Compound; Symmetry; System; Theory; Result
RuCa2H4; I4/mmm; temperature: 600, bands: hse06, doping: 21; Boltzmann transport at a constant relaxation time (r²SCAN's bands fitted to HSE06's, with spin-orbit coupling); "peak thermoelectric power factor (PF) for electrons at 600 K with a constant relaxation time of 10 fs 5.2 μW/(cm K²); n-type PF_max (best axis, 600 K, τ = 10 fs) 5.6 μW/(cm K²); n-type power factor anisotropy at 600 K (best-axis peak over worst-axis value at the same doping) 1.1; p-type Seebeck coefficient S (CRTA, p = 10²¹ cm⁻³, T = 600 K) 252 uV/K; hole transport effective mass at 600 K and a carrier density of 10²¹ cm⁻³ 5.35 m_e; p-type Fermi surface complexity factor N_v*K* (10²¹ cm⁻³, 600 K) 1.7"
Pt2Ni3Si2S9; C2/m; -; r2SCAN; average volume per atom 21.1 Å^3/atom
GaAuBa; P-6m2; -; r2SCAN; average volume per atom 28.3 Å^3/atom
Pt2LuSrP2; P-3m1; -; r2SCAN; magnetic moment per atom 0.00 Bohr magnetons per atom